We ran rVV10 on monoclinic C$_{6}$H$_{3}$Br$_{3}$ (C2/c) (remark: doubtful) and found that its mean electron mass is 1.22 m_e.

We ran DFT-r2SCAN on In4Al3P4As3 (R3m) (at 0.5 GPa) and found that its mean electron mass is 0.11 m_e.